Simulation summary

## AgLi2PS4 in I-42m, +6.75% shear strain between [100] and [001]
r²SCAN results
strain energy per atom: 5.481 meV atom⁻¹
shear stress: 1.317 GPa